Simulation summary

ScCrO4(110) slab in I4_1/amd, film thickness 4.8 Å by PBEsol → work function Φ 5.32 eV
Ti4AgIn3 in I4/mmm, neutral Ag-site vacancy (VAg), relative to the pure elements, supercell of 32 atoms by r2SCAN+SOC (remark: doubtful: it includes the strain energy of another functional's geometry) → formation energy E_f 1.77 eV
ordered BaHf0.5Zr0.25Ti0.25S3 in I4mm by M08-SO → calculated E_gap 3.33 eV
Sc2PtPd in P4/mmm, substitutional Mn on the Sc site (MnSc), substituted fraction x = 1/16 by r2SCAN+rVV10 → N(E) within ~0.4 eV of EF 0.574 states/eV per atom, spin polarization near the Fermi level -1.22 %, M_tot per cell 4.765 μ_B, largest atomic spin magnetic moment 4.385 μ_B
B2 RuAl in Pm-3m, Lu substituting for Ru, 1 in 16 by r2SCAN+SOC → N(E) within ~0.4 eV of EF 0.715 states/eV per atom
HfZrV2S8 in C2/m by r2SCAN → net spin moment 0.17 μ_B/atom
AuAg2(100) slab in Immm, film thickness 8.5 Å by PBEsol (remark: doubtful) → work function Φ 4.52 eV
AlB2-type YB2(10-11) slab in P6/mmm, film thickness 11.4 Å by r2SCAN+D3(BJ) → N(E) within ~0.2 eV of EF 0.339 states/eV per atom
In6NAs5 in Cm, neutral In-site vacancy (VIn) (site 2 of 4), relative to the pure elements, supercell of 36 atoms by PBEsol → formation energy E_f 2.97 eV
ZnInAsTe in R3m by PBEsol → frequency of the lowest Γ-point optical mode (negative values denote imaginary frequencies) 40.21 cm^-1
TaNbSe8 in P422 by PBEsol → N(E) within ~0.2 eV of EF 0.260 states/eV per atom
Ca2Ag in I4/mcm by r2SCAN+SOC (remark: doubtful: it includes the strain energy of another functional's geometry) → formation energy -0.22 eV per atom